At the Stillinger-Weber (force field) level, ordered ZnS0.5Te0.5 in P3m1, No. 156 (under biaxial strain of +1% in the (0001) plane) shows a ΔE vs. the undeformed cell of 2.955 meV per atom and a ⟨σ∥⟩ (tension positive) of 1.897 GPa.
At the GFN1-xTB (tight binding) level, 2H graphite (C) (under biaxial strain of +0.5% in the (0001) plane) shows a ΔE vs. the undeformed cell of 1.975 meV per atom and a ⟨σ∥⟩ (tension positive) of 7.323 GPa.
According to r2SCAN, rhombohedral GeTe (under biaxial strain of +2% in the (0001) plane) has a ΔE vs. the undeformed cell of 6.108 meV per atom and a ⟨σ∥⟩ (tension positive) of 1.792 GPa.
At the PBE+rVV10L level, AlBNAs in R3m (-3% uniaxial strain along [0001], other dimensions held) shows a ΔE vs. the undeformed cell of 12.83 meV per atom and a uniaxial normal stress (compression negative) of -11.03 GPa.
At the GFN1-xTB (tight binding) level, fcc Pd (+2.25% shear, axes [110] and [001]) shows a ΔE vs. the undeformed cell of 0.321 meV per atom and a shear component of the stress tensor of 0.452 GPa.
At the PBEsol level, rock-salt BaS in Fm-3m (+0.75% biaxial strain in the (111) plane) shows a ΔE vs. the undeformed cell of 0.635 meV per atom and a ⟨σ∥⟩ (tension positive) of 0.534 GPa.
At the MACE-MPA-0 (machine-learned potential) level, ferroelectric NaNO2 (under biaxial strain of +0.5% in the (010) plane) shows a ΔE vs. the undeformed cell of 0.092 meV per atom and a ⟨σ∥⟩ (tension positive) of 0.205 GPa.
According to Vashishta (force field), 3C-SiC (+3% strain applied along the [111] axis) has a ΔE vs. the undeformed cell of 9.718 meV per atom and a uniaxial normal stress (compression negative) of 10.02 GPa.
According to PET-OMAD-S (machine-learned potential), cubic Laves phase HfW2 (+1% [111] uniaxial strain, lateral dimensions fixed) has a ΔE vs. the undeformed cell of 1.840 meV per atom and a uniaxial normal stress (compression negative) of 3.263 GPa.
According to PBEsol, NaInO2 in R-3m (+1% uniaxial strain along [0001], other dimensions held) has a ΔE vs. the undeformed cell of 0.431 meV per atom and a uniaxial normal stress (compression negative) of 1.437 GPa.
At the MACE-MPA-0 (machine-learned potential) level, ScAl2N3 in P3m1, No. 156 (+2% strain applied along the [0001] axis) shows a ΔE vs. the undeformed cell of 3.593 meV per atom and a uniaxial normal stress (compression negative) of 4.818 GPa.
According to MACE-MPA-0 (machine-learned potential), zinc-blende BP in F-43m (+0.75% uniaxial strain along [111]) has a ΔE vs. the undeformed cell of 0.668 meV per atom and a uniaxial normal stress (compression negative) of 2.462 GPa.
According to PET-OMAD-S (machine-learned potential), SrZn2Sb2 in P-3m1, No. 164 ((0001) in-plane biaxial strain of +4.5%, no out-of-plane cell relaxation) has a ΔE vs. the undeformed cell of 33.70 meV per atom and a ⟨σ∥⟩ (tension positive) of 4.052 GPa.
According to PBEsol, cooperite (PtS) (+3% [001] uniaxial strain, lateral dimensions fixed) has a ΔE vs. the undeformed cell of 15.69 meV per atom and a uniaxial normal stress (compression negative) of 9.105 GPa.
At the PET-OMAD-S (machine-learned potential) level, Ti2Ag in I4/mmm (+1.5% biaxial strain in the (001) plane) shows a ΔE vs. the undeformed cell of 1.421 meV per atom and a ⟨σ∥⟩ (tension positive) of 0.801 GPa.
According to PET-MAD-S 1.6 (machine-learned potential), CdO in Fm-3m (+2.4% uniaxial strain along [111]) has a ΔE vs. the undeformed cell of 3.455 meV per atom and a uniaxial normal stress (compression negative) of 3.643 GPa.
According to PET-MAD-S 1.6 (machine-learned potential), L11 PtCu in R-3m, No. 166 (under biaxial strain of +2% in the (0001) plane) has a ΔE vs. the undeformed cell of 10.88 meV per atom and a ⟨σ∥⟩ (tension positive) of 6.119 GPa.
According to PET-MAD-S 1.6 (machine-learned potential), In2AlN3 in P-3m1, No. 164 (-2.4% strain applied along the [0001] axis) has a ΔE vs. the undeformed cell of 8.483 meV per atom and a uniaxial normal stress (compression negative) of -10.14 GPa.
At the vdW-DF-C09 level, InTe in Fm-3m (-3% biaxial strain in the (111) plane) (remark: doubtful) shows a ΔE vs. the undeformed cell of 10.85 meV per atom.
According to revPBE, Ag in Fm-3m (-0.75% biaxial strain in the (001) plane) (remark: doubtful: the k-mesh, or the interpolation on it, may be too coarse) has a ΔE vs. the undeformed cell of 0.321 meV per atom and a ⟨σ∥⟩ (tension positive) of -0.467 GPa.
At the PBE level, ordered Sc0.5In0.5N in P-4m2, No. 115 (+1.2% strain applied along the [001] axis) shows a ΔE vs. the undeformed cell of 0.506 meV per atom and a uniaxial normal stress (compression negative) of 0.906 GPa.
At the PET-OMat-S (machine-learned potential) level, zinc-blende Si0.5Ge0.5 in F-43m, No. 216 (under biaxial strain of +0.5% in the (001) plane) shows a ΔE vs. the undeformed cell of 0.364 meV per atom and a ⟨σ∥⟩ (tension positive) of 0.604 GPa.
At the GFN1-xTB (tight binding) level, Pt in Fm-3m, No. 225 (+3.6% shear, axes [110] and [001]) shows a ΔE vs. the undeformed cell of -2.311 meV per atom and a shear component of the stress tensor of -0.774 GPa.
According to Stillinger-Weber (force field), wurtzite ZnTe (under biaxial strain of -2.4% in the (0001) plane) has a ΔE vs. the undeformed cell of 9.264 meV per atom and a ⟨σ∥⟩ (tension positive) of -2.341 GPa.
At the Stillinger-Weber (force field) level, wurtzite ZnS in P63mc, No. 186 (+0.8% strain applied along the [0001] axis) shows a ΔE vs. the undeformed cell of 0.237 meV per atom and a uniaxial normal stress (compression negative) of 0.489 GPa.
According to r2SCAN, fcc Li (under biaxial strain of +3.6% in the (110) plane) (remark: doubtful) has a ΔE vs. the undeformed cell of 3.419 meV per atom.
At the Stillinger-Weber (force field) level, wurtzite GaN in P63mc, No. 186 (-1% strain applied along the [0001] axis) shows a ΔE vs. the undeformed cell of 1.102 meV per atom and a uniaxial normal stress (compression negative) of -3.057 GPa.
According to PET-OMat-S (machine-learned potential), beta-LiAl in Fd-3m (-3% uniaxial strain along [111]) has a ΔE vs. the undeformed cell of 5.693 meV per atom and a uniaxial normal stress (compression negative) of -4.003 GPa.
According to PBE, alpha-LiAlO2 in R-3m (+1.6% biaxial strain in the (11-20) plane) has a ΔE vs. the undeformed cell of 4.237 meV per atom and a ⟨σ∥⟩ (tension positive) of 4.978 GPa.
At the LDA level, Li3Sb in Fm-3m, No. 225 (+1% [111] uniaxial strain, lateral dimensions fixed) shows a ΔE vs. the undeformed cell of 0.461 meV per atom and a uniaxial normal stress (compression negative) of 1.055 GPa.
According to PBEsol, Li3As in P63/mmc, No. 194 (+3% strain applied along the [0001] axis) has a ΔE vs. the undeformed cell of 3.830 meV per atom and a uniaxial normal stress (compression negative) of 2.463 GPa.
At the PET-OMat-S+D3(BJ) (machine-learned potential) level, ZB InP (under biaxial strain of -0.75% in the (001) plane) shows a ΔE vs. the undeformed cell of 0.779 meV per atom and a ⟨σ∥⟩ (tension positive) of -0.640 GPa.